Simulation summary

At the PBE level, a nanosheet of PdTaNbS$_6$ shows a work function of 5.49 eV.
At the r2SCAN level, a nanosheet of SnSeTe (remark: doubtful) shows a work function of 5.30 eV.
According to PBE, a nanosheet of WPI (remark: doubtful) has a work function of 3.09 eV.
At the PBE level, a nanosheet of ZrSnTe$_4$ shows a work function of 5.15 eV.
According to PBEsol, a nanosheet of GeSc$_2$Se$_2$Te$_2$ (-1% biaxial strain in its plane) (remark: doubtful) has a work function of 5.13 eV.
According to LDA, a nanosheet of ordered TiSTe$_{0.75}$Se$_{0.25}$ (+4.8% biaxial strain in its plane) has a work function of 5.10 eV.
At the PBEsol+SOC level, a sheet of Zr3TiSe4Te4 (remark: doubtful) shows a work function of 5.00 eV.
At the PBEsol level, a nanosheet of MoSnS$_4$ (on the lattice of ZrSnS4) shows a work function of 5.79 eV.
According to vdW-DF-C09, a nanosheet of Zr$_3$SnS$_8$ has a work function of 6.42 eV.
At the LDA level, a nanosheet of ZrSnSe$_4$ shows a work function of 5.99 eV.
At the rSCAN level, a nanosheet of TiSeTe (remark: doubtful) shows a work function of 5.17 eV.
According to RPBE+SOC, a nanosheet of NbSSe (remark: doubtful) has a work function of 5.52 eV.